Calculated properties

When the Al-S complex formed by replacing two Ru atoms with one Al and one S in hexagonal ruthenium metal (P6$_3$/mmc, No. 194) (supercell with 96 lattice sites) is calculated with RPBE on rescaled r2SCAN geometries (remark: not checked against measurements; the interaction reaches far, so further shells and periodic images may matter; only an order of magnitude, with no vibrational entropy), the log₁₀ K$_{eq}$ for the pairing reaction X + Y ⇌ XY at 100 °C (dilute limit, concentrations normalized per host atom) is 4.6 and the log₁₀ K$_{eq}$ for the pairing reaction X + Y ⇌ XY at 400 °C (dilute limit, concentrations normalized per host atom) is 2.8.
We ran PBEsol on rescaled r2SCAN geometries on the Ag-S complex formed by replacing two Cu atoms with one Ag and one S in cubic copper (Fm-3m, No. 225) (supercell with 108 lattice sites) (remark: not checked against measurements; only an order of magnitude, with no vibrational entropy) and found that its log₁₀ K$_{eq}$ for the pairing reaction X + Y ⇌ XY at 100 °C (dilute limit, concentrations normalized per host atom) is 1.8 and its log₁₀ K$_{eq}$ for the pairing reaction X + Y ⇌ XY at 400 °C (dilute limit, concentrations normalized per host atom) is 1.7.